Calculated properties

## Ge2SSe, sheet
LDA (VWN) results
calculated lowest direct band-gap energy E_dir: 1.083 eV

## AgSrLaTeO6 (space group F-43m), on the lattice of AgBaLaTeO6
mBJ results
calculated lowest direct band-gap energy E_dir: 0.184 eV

## MgZnSe2 (space group P3m1)
HSE06@PBE results
calculated lowest direct band-gap energy E_dir: 2.486 eV

## ScInN2 (space group Pm, no. 6), +3% uniaxial strain parallel to [100]
PBEsol results
calculated lowest direct band-gap energy E_dir: 1.455 eV

## Cd2HgTe3 (space group I-4m2), -2.4% biaxial strain in the (001) plane, other dimensions held
HSE06@PBE results
remark: doubtful: the k-mesh, or the interpolation on it, may be too coarse
calculated lowest direct band-gap energy E_dir: 1.064 eV

## wurtzite GaN, +3% (11-20) biaxial strain
LAK results
calculated lowest direct band-gap energy E_dir: 1.960 eV
observed: unstrained GaN (wurtzite, P63mc): band gap = 3.4 eV (at Γ)

## Cs2In2Br3F3 (space group R3m, no. 160)
PBE0 results
calculated lowest direct band-gap energy E_dir: 4.416 eV

## GeSi9 (space group I-4m2, no. 119), +1.6% uniaxial strain parallel to [100]
PBEsol results
calculated lowest direct band-gap energy E_dir: 0.249 eV